| crystal | case | theory | result |
|---|---|---|---|
| wurtzite Al0.75Sc0.25N with Si on 4.17% of the cation sites and C on 4.17% of the anion sites | stress-free, one quasi-random Al34Sc12Si2C2N46 cell | r2SCAN+rVV10 | mean Bader charge on Si atoms 3.06 e |
| Si/Ce co-substituted Pca2₁ Hf0.5Zr0.5O2 (Si on 6.25% of cation sites, Ce on 6.25% of cation sites) | zero stress, one Hf14Zr14Si2Ce2O64 special quasirandom structure (SQS) | r2SCAN+rVV10 | mean Bader charge on Si atoms 3.28 e; mean Bader charge on Hf atoms 2.73 e; mean Bader charge on Zr atoms 2.69 e; mean Bader charge on Ce atoms 2.42 e; mean Bader charge on O atoms -1.36 e |